First-principles data

Calculations on the initial uptake of HfCl4 after the inhibitor pivalic acid (100 Pa; a layer with a one-molecule gap in each cell wherever it stays) on pristine Cu(111) compared with an amorphous Si3N4 surface carrying 4.3 NH2 and 4.3 NH groups per nm² (gas-phase precursor at a pressure of 10 Pa) with transition-state theory on r2SCAN+rVV10 (no better than guessing on published processes) (remark: this method missed its lab check on sticking probabilities; first steps on ideal surfaces, not a film's selectivity; one patch of a glass that a learned potential made; the slab has a lower form; this approach missed its lab check on selectivity; uptake on Cu(111) is rough; uptake on Si3N4 is rough) yield an orders of magnitude by which uptake on Cu(111) is faster than on Si3N4 at 250 °C of 10.4 and an orders of magnitude by which uptake on Cu(111) is faster than on Si3N4 at 350 °C of 9.6.